* LaScAs (space group P4/nmm): r2SCAN+rVV10 unscreened plasma frequency 2.21 eV, root-mean-square Fermi velocity 3.24 ×10⁵ m/s, λ × ρ_0 36.2 ×10⁻¹⁶ Ω m², lowest Drude plasma frequency 1.96 eV, maximum plasma frequency 2.32 eV, product of bulk resistivity and mean free path (ρ_0λ) along the optimal axis 33.2 ×10⁻¹⁶ Ω m²
* MnCrVSe4 (space group Cm): DFT (r2SCAN) unscreened plasma frequency 1.39 eV, root-mean-square Fermi velocity 2.14 ×10⁵ m/s, λ × ρ_0 57.9 ×10⁻¹⁶ Ω m², lowest Drude plasma frequency 0.72 eV, maximum plasma frequency 2.00 eV, product of bulk resistivity and mean free path (ρ_0λ) along the optimal axis 28.7 ×10⁻¹⁶ Ω m²
* TaMo2Te2Se4 (space group P3m1): r2SCAN+rVV10 unscreened plasma frequency 1.29 eV, root-mean-square Fermi velocity 3.37 ×10⁵ m/s, λ × ρ_0 110 ×10⁻¹⁶ Ω m², lowest Drude plasma frequency 0.03 eV, maximum plasma frequency 1.58 eV, product of bulk resistivity and mean free path (ρ_0λ) along the optimal axis 73.7 ×10⁻¹⁶ Ω m²
* Nb2NiCu (space group P4/mmm): DFT (r2SCAN) unscreened plasma frequency 6.63 eV, root-mean-square Fermi velocity 5.65 ×10⁵ m/s, λ × ρ_0 6.78 ×10⁻¹⁶ Ω m², lowest Drude plasma frequency 5.40 eV, maximum plasma frequency 7.16 eV, product of bulk resistivity and mean free path (ρ_0λ) along the optimal axis 5.68 ×10⁻¹⁶ Ω m²
* CsRb2ZnF6 (space group P2_1/c): DFT (r2SCAN) unscreened plasma frequency 0.91 eV, root-mean-square Fermi velocity 0.93 ×10⁵ m/s, λ × ρ_0 57.9 ×10⁻¹⁶ Ω m², lowest Drude plasma frequency 0.81 eV, maximum plasma frequency 0.99 eV, product of bulk resistivity and mean free path (ρ_0λ) along the optimal axis 51.1 ×10⁻¹⁶ Ω m²
* La2SnBi (space group Cmcm): r2SCAN+rVV10 unscreened plasma frequency 2.01 eV, root-mean-square Fermi velocity 3.17 ×10⁵ m/s, λ × ρ_0 43.8 ×10⁻¹⁶ Ω m², lowest Drude plasma frequency 1.59 eV, maximum plasma frequency 2.56 eV, product of bulk resistivity and mean free path (ρ_0λ) along the optimal axis 25.6 ×10⁻¹⁶ Ω m²
* Eu3Ga2 (space group C2/c): DFT (r2SCAN) unscreened plasma frequency 1.35 eV, root-mean-square Fermi velocity 1.54 ×10⁵ m/s, λ × ρ_0 44.5 ×10⁻¹⁶ Ω m², lowest Drude plasma frequency 1.23 eV, maximum plasma frequency 1.56 eV, product of bulk resistivity and mean free path (ρ_0λ) along the optimal axis 33.6 ×10⁻¹⁶ Ω m²
* Sn4As3Se (space group Cmmm): r2SCAN+rVV10 unscreened plasma frequency 6.65 eV, root-mean-square Fermi velocity 10.9 ×10⁵ m/s, λ × ρ_0 12.5 ×10⁻¹⁶ Ω m², lowest Drude plasma frequency 6.57 eV, maximum plasma frequency 6.80 eV, product of bulk resistivity and mean free path (ρ_0λ) along the optimal axis 12.5 ×10⁻¹⁶ Ω m²